amorphous In-Ga-Zn-O (In:Ga:Zn = 1:3:6), O atom (bonded to 1 In and 3 Zn at 1.92 to 2.24 Å), defect-free, melt-quenched sample 5 | r²SCAN with semicore states (remark: such values missed their lab check; a learned potential made the glass) | quadrupole coupling C_Q of ¹⁷O -2.17 MHz